Simulation summary

We ran GGA-PBEsol on α-TeO₂ and found that its median energy of the optical transitions is 5.529 eV.
When orthorhombic PbO is calculated with DD-RSH-CAM, the median energy of the optical transitions is 6.247 eV.
When SrAl2O4 (P21) (-1.5% biaxial strain in the (010) plane, other dimensions held) is calculated with TM, the median energy of the optical transitions is 10.80 eV.
When BiSbO₄ (#65) is calculated with DD-r²SCANH, the median energy of the optical transitions is 7.928 eV.
When Sr₂LuInTe₄ (#10) is calculated with mBJ, the median energy of the optical transitions is 4.322 eV.
We ran r²SCAN on ordered CdPbSe₁.₅Te₀.₅ (#156) (at the lattice parameters of Cd₂Hg₂Se₃Te) and found that its median energy of the optical transitions is 4.520 eV.
We ran SCAN+rVV10 on Sn3PbO8 (Pm) (-1% biaxial strain in the (001) plane) and found that its median energy of the optical transitions is 7.800 eV.
We ran GGA-PBEsol on Ti₂PtNiSi₂ (#160) (+2.4% uniaxial deformation along [11-20], cell otherwise fixed) and found that its median energy of the optical transitions is 2.603 eV, its energy relative to the unstrained cell is 7.287 meV/atom and its uniaxial stress, positive in tension is 6.550 GPa.
We ran r²SCAN+D3(BJ) on B4N2PAs (Pmm2) and found that its median energy of the optical transitions is 3.566 eV.
We ran r²SCAN+rVV10 on Kr (P63/mmc) and found that its median energy of the optical transitions is 13.46 eV.
When orthorhombic AgAlO₂ (+1.5% uniaxial deformation along [010], cell otherwise fixed) is calculated with GGA-PBEsol, the median energy of the optical transitions is 6.884 eV, the energy relative to the unstrained cell is 1.432 meV/atom and the uniaxial stress, positive in tension is 2.613 GPa.
We ran rSCAN on SnGe₂Br₆ (#12) and found that its median energy of the optical transitions is 5.234 eV.
We ran TASK on GaAl₂N₃ (#44) and found that its median energy of the optical transitions is 10.13 eV.
We ran rev-vdW-DF2 on PSeCl (#11) (at the lattice parameters of AsSeCl) and found that its median energy of the optical transitions is 3.557 eV.
When AgAlGeS₄ (#82) (under uniaxial strain of -1% in the [001] direction) is calculated with TASK, the median energy of the optical transitions is 7.464 eV.
When ordered Hf₀.₅Zr₀.₅S₁.₇₅Se₀.₂₅ (#156) is calculated with mTASK, the median energy of the optical transitions is 5.928 eV.